Compound & Space group & Case & Functional & Remark & N(E) within ~0.4 eV of EF [states/eV per atom] \\
\hline
Ga3AsSb2 & P3m1 & - & PBE+D3(BJ) & - & 0.053 \\
ordered PtGe0.5Si0.5 & Pm, No. 6 & - & LDA & - & 0.270 \\
WTi3C4 & C2/m, No. 12 & - & LDA & - & 0.283 \\
ordered Sn0.5Ge0.25Si0.25 & Pmm2, No. 25 & arsenic-on-tin substitution (AsSn) (next to 2 Ge and 2 Sn), biaxial ε∥ = +0.5% on (001) ≡ {001}_tet, 25% As & optB88-vdW & - & 0.320 \\
InAlPSb & R3m, No. 160 & neutral antisite indium on the aluminum sublattice (InAl), 28-atom host supercell & GGA-PBE & - & 0.092 \\
In2BAs3 & P3m1, No. 156 & neutral arsenic-site vacancy (VAs) (next to 1 B), +3% biaxial epitaxial strain on (0001) (ordered-phase indexing), 24-atom simulation cell & GGA-PBE & - & 0.210 \\
TaMoSe4 & - & neutral selenium-site vacancy (VSe) (next to 2 Mo and 1 Ta) in a sheet, 36-atom host supercell & r²SCAN & doubtful & 0.402 \\
TaWS2Se2 & P3m1, No. 156 & neutral selenium-site vacancy (VSe) (next to 3 Ta), 24-atom host supercell & TPSS & - & 0.200 \\
hcp Mg & - & - & GGA-PBEsol & - & 0.390 \\
Nb3MoN4 & Pmm2, No. 25 & neutral molybdenum-site vacancy (VMo), 32-atom host supercell & SCAN & - & 0.191 \\
Ga4C & R-3m & - & GGA-PBE & - & 0.288 \\
Si3Ge2Sn & P3m1, No. 156 & aluminum-on-silicon substitution (AlSi) (next to 3 Si and 1 Sn), substituted fraction x = 1/12 & r²SCAN & - & 0.099 \\